Compound	Case	Theory	Remark	Result
fluorinated wz-ZnO(10-10), 11.9 F nm⁻²	reaction Zn* + F* + Zn(C2H5)2(g) → Zn(C2H5)* + ZnF(C2H5)(g) at a top Zn atom (originally bonded to 4 F and 1 O), 1.34 nm² surface cell	r2SCAN+rVV10	not checked against measurements; the surface is metastable, as it has a lower form	reaction energy of ligand uptake 0.29 eV
vitreous SiO2	reaction Si-O + H2O → Si-OH + H-O of one molecule with one Si-O bond, for one 1.61 Å Si–O bond chosen for its low-energy transition state, attacked Si coordinated by 4 O, leaving O by 2 Si, Si–O–Si angle 132°	rev-vdW-DF2 on r2SCAN+rVV10 geometries	the same calculation in r2SCAN+rVV10 missed its lab check on reaction energies; a learned potential made the glass	net reaction energy E_rxn (reference: molecule in vacuum and empty glass matrix, negative values favorable) -0.39 eV